First-principles data

At the r2SCAN level, the recoil ejection of O from the surface of clean (0001) face of α-Al2O3 (recoil of an O lying 0.14 Å below the topmost atom (3 O-Al bonds to the surface) at 50° to the outward normal, random open azimuth, 1.37 nm² supercell at 0 K) shows a ⟨d(O-Al)⟩ to the surface before the kick of 1.79 Å, an initial Bader charge of the O recoil atom of -1.64 e and a mean Bader charge on the bonded Al neighbors before the kick of 2.49 e.